First-principles data

GaAl3N4 (Pm), Mg on Al's site, site 1a at 0.5 0 0.33, in the growth that favours it most by r2SCAN with HSE06 band edges (remark: further charges may be stable) -> formation energy with Fermi level at valence band top (charge 0) 2.12 eV, formation energy with Fermi level at valence band top (charge -1) 3.00 eV
Ruddlesden-Popper Zn2K3F7, Al-on-Zn substitution, defect formation energy minimized over growth conditions by r2SCAN with HSE06 band edges (remark: further charges may be stable) -> formation energy with Fermi level in mid gap -0.55 eV
Ga0.75Fe0.25P (F-43m), chemically disordered alloy by r2SCAN meta-GGA -> formation energy -0.34 eV per atom
beta-brass (ZnCu) (Pm-3m), (100) surface plane, Zn-terminated, with Cu beneath by r2SCAN meta-GGA -> work function 3.85 eV
CuInTe2 (copper indium telluride) (I-42d), (001) surface plane, terminated by half a plane of Te, with CuIn beneath, from the bulk band edges by r2SCAN+rVV10 -> electron affinity 3.98 eV
Na2UO5B (001) surface (Cmcm), terminated by half a plane of Na, with O beneath, from the bulk band edges by HSE06 hybrid DFT -> ionization energy 4.54 eV
AlZn2CuSe4 (I-42m), Si-on-Al substitution, defect formation energy minimized over growth conditions by r2SCAN with HSE06 band edges (remark: further charges may be stable) -> formation energy with Fermi level in mid gap 0.68 eV
ZnMg2P2 (P3m1), Al-on-Zn substitution, defect formation energy minimized over growth conditions by r2SCAN with HSE06 band edges -> formation energy with Fermi level at valence band top (charge +1) -0.35 eV, formation energy with Fermi level at valence band top (charge 0) 1.30 eV
Zn3SrBa (0121) surface (Cmcm), Ba-terminated, with Zn (out of Sr2Zn6), Ba, Sr2Zn5 (out of Sr2Zn6) and Ba beneath by r2SCAN+rVV10 -> work function 2.87 eV
HfO2 (hafnium oxide), C diffusing interstitially, monoclinic, doubly negative by RPA+ on HSE06's orbitals (remark: this method missed its lab check) -> migration barrier (within the (1 0 0) plane) 2.06 eV
Na3AsS3 (sodium thioarsenite) (P213), S monovacancy, defect formation energy minimized over growth conditions by r2SCAN with HSE06 band edges -> formation energy with Fermi level in mid gap 1.34 eV
Hf2Zr2C3 (C2/m), (001) surface, ending in Zr over C by r2SCAN meta-GGA -> outer atoms move out from slab middle (Zr) -0.13 Å
2H-molybdenum disulfide, defect pair of a Mo monovacancy and a Se-on-S substitution by HSE06 hybrid DFT -> net spin moment (charge 0) 2 μB, net spin moment (charge -1) 1 μB, net spin moment (charge -2) 0 μB
TaVO4 (P2/c), (111) surface, ending in O over O and O by r2SCAN+U -> filled surface states above valence top 0.19 eV, tensile surface stress averaged over directions 2.7 N/m
Al2O3 (alumina) (Pbcn), Be-on-Al substitution by r2SCAN with HSE06 band edges (remark: further charges may be stable) -> transition level above valence band (0/-1) 2.10 eV, transition level below conduction band (0/-1) 5.39 eV
Ba3ThSe5S2 (Imm2), Th vacancy by DD-RSH-CAM -> transition level above valence band (-2/-4) 2.05 eV, transition level below conduction band (-2/-4) 0.90 eV
Ca3Ni4In4 (I-43m) by r2SCAN meta-GGA -> volume 21.1 Å³ per atom
Sr0.905Ba0.095TiO3 (Pm-3m), chemically disordered alloy by r2SCAN meta-GGA -> formation energy -3.45 eV per atom
Ruddlesden–Popper In2La2BaO7 (001) surface, O-terminated, with 2 In beneath, from the bulk band edges by HSE06 hybrid DFT -> electron affinity 1.68 eV
TiCr2 (Fd-3m), (111) surface, ending in half a plane of Cr over Ti by r2SCAN meta-GGA -> surface energy 3.41 J/m²
ordered Ga0.25Al0.75As (P-43m), antisite As on the Ga sublattice by r2SCAN with HSE06 band edges -> transition level above valence band (+2/+1) 0.52 eV, transition level below conduction band (+2/+1) 1.38 eV, transition level above valence band (+1/0) 0.98 eV, transition level below conduction band (+1/0) 0.92 eV
BiSbTe3 (100) surface (P21/m), Te-terminated, with SbTe beneath by r2SCAN+rVV10 -> tensile surface stress averaged over directions 0.0 N/m
AlPd3Ca2 (10-11) surface (R-3m), terminated by half a plane of Pd, with Ca beneath by r2SCAN meta-GGA -> outer atoms move out from slab middle (Pd) -0.22 Å
BaCu2O3 (Cmmm) by r2SCAN meta-GGA -> volume 14.9 Å³ per atom
InAuGd (10-10) surface (P-62m), Gd-terminated, with Au beneath by r2SCAN meta-GGA -> tensile surface stress averaged over directions 1.3 N/m
BaReH9 (barium nonahydridorhenate) (P63/mmc), (11-24) surface plane, terminated by half a plane of H, with H, half a plane of H, half a plane of H and BaReH beneath, from the bulk band edges by r2SCAN meta-GGA -> electron affinity 2.59 eV
ZrAuZn4 (P6/mmm), (10-12) surface, ending in 2 Zn over ZrAu by r2SCAN meta-GGA -> surface energy 1.28 J/m²
InBiSe (Pnma), neutral Bi monovacancy, Bi-rich growth conditions by r2SCAN+rVV10 -> formation energy 1.91 eV
tetragonal germanium dioxide, defect pair of an O monovacancy and an As-on-Ge substitution by HSE06 hybrid DFT (remark: shallow levels aren't counted) -> highest stable charge 3 e, lowest stable charge -1 e
NbTa2C3 (Immm) by r2SCAN meta-GGA -> formation energy -0.67 eV per atom
Mn3Nb6O11 (P-3m1), (10-10) surface, ending in half a plane of O over MnO, from the bulk band edges by HSE06 hybrid DFT -> ionization energy 4.39 eV
CdAg2GeTe2Se2 (Fmm2), Se monovacancy, defect formation energy minimized over growth conditions by r2SCAN+rVV10 with HSE06 band edges (remark: further charges may be stable) -> formation energy with Fermi level in mid gap 1.51 eV